crystal & symmetry & system & method & remark & result \\
\hline
Ag$_{2}$CuSn$_{2}$ & I4/mmm, #139 & - & DFT-LDA & doubtful: it includes the strain energy of another functional's geometry & formation energy per atom 0.09 eV/atom \\
In2Pb7 & P-31m & on the lattice of In2Sn7 & r2SCAN meta-GGA & - & ⟨d$_{NN}$⟩ 3.340 Å; average of the 12 shortest interatomic distances from the Pb site 3.382 Å \\